## non-crystalline In–Ga–Zn oxide with [In]:[Ga]:[Zn] = 1:4:1, Ga atom (bonded to 5 O; 3.47 Å from the defect) at an O vacancy holding one H (charge -1; as H on metal; the missing O was bonded to 3 Ga and 1 Zn; nearest metals Ga at 1.5 Å, Ga at 1.8 Å, Zn at 2.2 Å, Ga at 2.4 Å and Zn at 3.4 Å)
r2SCAN results
remark: such values missed their lab check; a learned potential made the glass; it may ionize in a larger cell; metals trap two of the electrons, and in HSE06 such forms are almost never as stable as charge +1
quadrupole coupling C_Q of ⁷¹Ga: -14.7 MHz
field-gradient asymmetry η: 0.11